First-principles data

With AM05, we obtain for NiLiRb2F6 (Fm-3m, cubic) (AFM, alternating (111) planes) (remark: doubtful: it includes the strain energy of another functional's geometry) a total energy relative to the FM-initialised calculation of 14.11 meV per Ni atom.
With BLYP, we obtain for Ni6PtPd (P-6m2, hexagonal) (AFM, alternating (0001) planes) (remark: doubtful: it includes the strain energy of another functional's geometry) a total energy relative to the FM-initialised calculation of 69.03 meV per Ni atom.
With r²SCAN, we obtain for D019 InNi3 (AFM, alternating (0001) planes) (remark: doubtful: it includes the strain energy of another functional's geometry) a total energy relative to the FM-initialised calculation of 0.14 meV per Ni atom.
With optPBE-vdW, we obtain for InZnNi6 (P-6m2, hexagonal) (treated as non-magnetic) (remark: doubtful: it includes the strain energy of another functional's geometry) a total energy relative to the FM-initialised calculation of 12.61 meV per Ni atom.
With r²SCAN, we obtain for hexagonal CsNiF3 (P63/mmc) (no spin) a total energy relative to the FM-initialised calculation of 2147 meV per Ni atom.
Calculations on Pt4NiAg (P4/mmm) (no spin) with LDA (remark: doubtful: it includes the strain energy of another functional's geometry) yield a total energy relative to the FM-initialised calculation of -25.99 meV per Ni atom.
Calculations on Pt4NiGa (Cmmm) (spins alternating (001) planes) with r²SCAN (remark: doubtful: it includes the strain energy of another functional's geometry) yield a total energy relative to the FM-initialised calculation of 58.47 meV per Ni atom.
Calculations on ZnNi4Pt (Cmmm, orthorhombic) (AFM, alternating (001) planes) with r2SCAN-L (remark: doubtful: it includes the strain energy of another functional's geometry) yield a total energy relative to the FM-initialised calculation of 32.64 meV per Ni atom.